At the WC level, 15R-SiC shows a harmonic average of the effective mass of holes over crystal directions of 0.619 m₀. Experimentally, SiC (6H, P63mc) has a hole mass of 1 m_e.

At the PBE level, orthorhombic VZr2NbSi4 in #47 shows an electronic density of states near the Fermi level (within about 0.2 eV) of 0.544 states/eV per atom.

According to PBEsol, alpha-Ta2C in #164 (-1.2% (0001) biaxial strain) has a N(EF) of 0.238 states/eV per atom, a strain energy of 7.442 meV/atom and a mean in-plane stress σ∥ (positive = tensile) of -7.247 GPa.

According to r2SCAN, rhombohedral TiSiC2 in #160 has a ΔEf of -0.23 eV per atom.

According to PBE+U, tetragonal Sr2FeSn2O7 in #113 has a largest local spin magnetic moment μ_spin of 3.710 μB.

At the SevenNet-l3i5 (machine-learned potential) level, YScTa2O8 in P2 shows a mean atomic volume of 12.6 A^3/atom.

According to PBE, orthorhombic InSbO2Te2 in #65 has an electronic density of states near the Fermi level (within about 0.2 eV) of 0.304 states/eV per atom.

According to PBEsol, K2NiF4-type Ba2ZrO4 has a Voigt–Reuss–Hill shear modulus of 60.13 GPa, an E_VRH of 154.1 GPa, an elastic stiffness c11 of 232.2 GPa, an elastic stiffness c12 of 56.87 GPa and an elastic stiffness c13 of 69.51 GPa.